First-principles data

Task: estimate the LAK on r2SCAN geometries result for an O atom (bonded to 3 In; 3.86 Å from the defect) at an O vacancy (charge +2; the missing O was bonded to 3 In; nearest metals In at 2.3 Å, In at 2.4 Å, In at 3.0 Å, Ga at 3.5 Å and In at 3.6 Å) in amorphous InGaZnO4 of low density (5.53 g/cm³) (remark: such values missed their lab check; a learned potential made the glass; includes a lasting rearrangement of the glass).
Answer: C_Q (e²qQ/h) of ¹⁷O 4.13 MHz